Calculated properties

Task: estimate the LDA on r2SCAN+rVV10 geometries result for a free-standing (110) film of 2 cation layers cut from tetragonal (P42/nmc) HfO2 (indexed on a 3.6 × 3.6 × 5.2 Å cell, with 2 H2O taken up on each face per 26 Å² cell) (remark: the same calculation in r2SCAN+rVV10 missed its lab check).
Answer: surface energy (mean of both faces, relative to the crystal and free H2O at 0 K) -0.65 J/m2

Task: estimate the one-shot HSE06 on r2SCAN+rVV10 orbitals and geometries result for a free-standing (101) film of 5 cation layers cut from tetragonal (P42/nmc) Hf0.5Zr0.5O2 (indexed on a 3.6 × 3.6 × 5.2 Å cell, Hf and Zr in alternate planes, with 2 H2O taken up on each face per 45 Å² cell) (remark: the same calculation in r2SCAN+rVV10 missed its lab check; it may have no barrier to the lower form; only metastable).
Answer: surface energy (mean of both faces, relative to the crystal and free H2O at 0 K) 0.29 J/m2 and energy change from the bare film (per H2O taken up, negative if favorable) -1.252 eV

Q: What does r2SCAN on r2SCAN+rVV10 geometries give for a free-standing (011) film of 8 cation layers cut from monoclinic (P21/c) ZrO2 (with 1 × (O replaced by NH) on each face per 38 Å² cell) (remark: not checked against measurements)?
A: The surface energy (mean of both faces, relative to the crystal and free NH3 and H2O at 0 K) is 2.04 J/m2, the energy relative to the bulk monoclinic (P21/c) phase and free NH3 and H2O at 0 K is 605.3 meV per cation and the energy change from the bare film (per O replaced by NH, taking up NH3 and giving off H2O, negative if favorable) is 1.080 eV.